Calculated properties

Q: What does r2SCAN give for triclinic zinc phosphide ZnP [P-1, No. 2] (temperature: 600 K)?
A: The median speed (heat carriers along the worst direction) is 1.6 km/s and the median lifetime (heat carriers along the worst direction) is 5.4 ps.

Q: What does r2SCAN give for dissakisite-(La) (CaLaMgAl2Si3O12(OH))?
A: The static dielectric constant is 13.2.

Q: What does r2SCAN+SOC give for holes in Na2SnGe2O6(OH)2 [P-1] (remark: The holes are so heavy that they may hop rather than move in bands, which the calculation assumes)?
A: The highest power factor over relaxation time (300 K) is 4.0 ×10¹⁰ W/(m K² s), the highest power factor over relaxation time (600 K) is 3.7 ×10¹⁰ W/(m K² s) and the highest power factor over relaxation time (900 K) is 4.8 ×10¹⁰ W/(m K² s).

Q: What does HSE06+SOC give for holes in coesite (SiO2) [C2/c]?
A: The Seebeck coefficient at 300 K (doping 1e+18 per cm³) is 672 μV/K, the Seebeck coefficient at 300 K (doping 1e+19 per cm³) is 474 μV/K, the Seebeck coefficient at 300 K (doping 1e+20 per cm³) is 280 μV/K and the Seebeck coefficient at 300 K (doping 1e+21 per cm³) is 118 μV/K.

Q: What does r2SCAN+SOC give for p-type carriers in rhombohedral cesium chlorate [R3m, No. 160]?
A: The Seebeck coefficient at 300 K (doping 1e+18 per cm³) is 674 μV/K, the Seebeck coefficient at 300 K (doping 1e+19 per cm³) is 476 μV/K, the Seebeck coefficient at 300 K (doping 1e+20 per cm³) is 282 μV/K and the Seebeck coefficient at 300 K (doping 1e+21 per cm³) is 113 μV/K.

Task: estimate the r2SCAN result for trigonal MgGeTeO6 [P-31c, No. 163] (temperature: 300 K).
Answer: frequency below which heat is carried in 100 nm grains (50%) 113 cm-1 and frequency below which heat is carried in 100 nm grains (90%) 288 cm-1

Task: estimate the r2SCAN and r2SCAN+rVV10 result for monoclinic Bi3PS3 [P21/m, No. 11] (remark: has imaginary modes).
Answer: electronic permittivity 21.0, refractive index 4.58, birefringence 1.582, reflectance below the gap 0.412, electronic polarisability 38.5 Å³ per formula unit and highest polar longitudinal frequency 306 cm-1

Task: estimate the r2SCAN+rVV10 result for orthorhombic BaGa2Te2S2 [Cccm, No. 66].
Answer: mean on site force constant (Ba) 56 N/m, mean on site force constant (Ga) 154 N/m, mean on site force constant (Te) 108 N/m and mean on site force constant (S) 113 N/m

Q: What does r2SCAN give for orthorhombic SrRhGa4 intermetallic [Pmma, No. 51]?
A: The superconducting temperature at other mu star (0.10) is 0.87 K and the superconducting temperature at other mu star (0.16) is 0.19 K.

Q: What does HSE06+SOC give for electrons in the conduction band of orthorhombic potassium thiocyanate?
A: The highest power factor over relaxation time (with a coefficient of at least 100 microvolt per K, 300 K) is 11 ×10¹⁰ W/(m K² s).

Q: What does r2SCAN+U give for cubic magnesium nickel oxide Mg31NiO32 [Pm-3m, No. 221] (temperature: 600 K)?
A: The cubic forces at classical thermal displacements percent of harmonic is 17 and the four phonon percent of heat carrying phonons scattering is 9.

Q: What does r2SCAN give for orthorhombic FeAsP [Pmn21, No. 31] (temperature: 600 K)?
A: The lattice thermal conductivity within one 100 nm grain (a) is 17 W/(m K), the lattice thermal conductivity within one 100 nm grain (b) is 11 W/(m K) and the lattice thermal conductivity within one 100 nm grain (c) is 13 W/(m K).

Q: What does r2SCAN+U give for spinel zinc manganite (temperature: 300 K)?
A: The median free path (heat carriers) is 120 nm, the median speed (heat carriers) is 3.4 km/s and the median lifetime (heat carriers) is 28 ps.

Q: What does HSE06 give for the O 1s core level of BaCuP2O7 [P-1]?
A: The binding energy from the valence band top is 527.91 eV.

Task: estimate the r2SCAN+SOC result for p-type carriers in orthorhombic strontium yttrium aluminum oxide SrYAl3O7 [Cmm2, No. 35] (remark: The holes are so heavy that they may hop rather than move in bands, which the calculation assumes).
Answer: Seebeck coefficient at 300 K (doping 1e+18 per cm³) 709 μV/K, Seebeck coefficient at 300 K (doping 1e+19 per cm³) 511 μV/K, Seebeck coefficient at 300 K (doping 1e+20 per cm³) 313 μV/K and Seebeck coefficient at 300 K (doping 1e+21 per cm³) 116 μV/K

Task: estimate the HSE06+SOC result for electrons in the conduction band of orthorhombic strontium yttrium copper telluride SrYCuTe3 [Cmcm, No. 63].
Answer: highest power factor over relaxation time (300 K) 3.6 ×10¹⁰ W/(m K² s), highest power factor over relaxation time (600 K) 10 ×10¹⁰ W/(m K² s) and highest power factor over relaxation time (900 K) 18 ×10¹⁰ W/(m K² s)

Q: What does r2SCAN give for monoclinic Mg2O(SO4) [C2/m, No. 12] (remark: without LO-TO splitting)?
A: The highest zone-center phonon is 1230 cm-1.

Q: What does r2SCAN+rVV10 give for tetragonal Hg2SnSiAs4 [I-4, No. 82] (remark: without LO-TO splitting)?
A: The highest zone-center phonon is 368 cm-1.

Q: What does r2SCAN give for rhombohedral Sc6SbO12 [R-3, No. 148]?
A: The rms displacement along one axis at 298 K (Sc) is 0.079 Å, the rms displacement along one axis at 298 K (Sb) is 0.055 Å and the rms displacement along one axis at 298 K (O) is 0.084 Å.

Task: estimate the r2SCAN+U result for monoclinic iron(III) tantalate [P2/c, No. 13] (temperature: 300 K).
Answer: frequency below which heat is carried in 100 nm grains (50%) 96 cm-1 and frequency below which heat is carried in 100 nm grains (90%) 311 cm-1

Task: estimate the PBEsol result for ScCoB4 [Pbam].
Answer: superconducting gap 0.041 meV, London penetration depth 79 nm, coherence length 1100 nm, Sommerfeld coefficient with phonon enhancement 6.2 mJ/(K² mol of formula units), states of both spins at Fermi level 0.32 per eV per atom and plasma energy 2.9 eV

Q: What does r2SCAN+rVV10 give for Ge5F12 [P21/c]?
A: The rms displacement at 298 K (Ge, a) is 0.129 Å, the rms displacement at 298 K (Ge, b) is 0.131 Å, the rms displacement at 298 K (Ge, c) is 0.139 Å, the rms displacement at 298 K (F, a) is 0.147 Å, the rms displacement at 298 K (F, b) is 0.149 Å and the rms displacement at 298 K (F, c) is 0.161 Å.

Q: What does r2SCAN give for the Mo 3d core level of Ti3MoN4 [Pm-3m] (reference: molybdenum, in space group 229)?
A: The binding energy from the Fermi level is 228.44 eV, the binding energy shift is 0.54 eV, the initial state part of the shift is 1.08 eV and the screening part of the shift is -0.54 eV.

Q: What does HSE06+SOC give for orthorhombic barium copper phosphide Ba2Cu3P4 [Ibam, No. 72]?
A: The undoped conductivity over relaxation time (300 K) is 190 ×10¹⁸ per Ω m s, the undoped conductivity over relaxation time (600 K) is 180 ×10¹⁸ per Ω m s and the undoped conductivity over relaxation time (900 K) is 180 ×10¹⁸ per Ω m s.